DFT results

SevenNet-0 (machine-learned potential) run on tetragonal Ga3Co2Ni [P4/mmm] (remark: doubtful: it relaxed to a cell whose proportions differ from the given one's by over 8%) finished: shear modulus (Hill average) = 45.36 GPa, Young's modulus (Hill average) = 125.0 GPa, elastic constant C11 = 196.7 GPa, elastic constant C12 = 160.1 GPa, elastic constant C13 = 154.3 GPa, elastic constant C33 = 197.5 GPa
PET-OMAD-S (machine-learned potential) run on orthorhombic SnSr2P2 [Immm] finished: shear modulus (Hill average) = 32.90 GPa, Young's modulus (Hill average) = 81.80 GPa, Poisson's ratio (Hill average) = 0.243, longitudinal speed of sound in a polycrystal = 4.480 km/s, transverse speed of sound in a polycrystal = 2.610 km/s, elastic Debye temperature = 296.9 K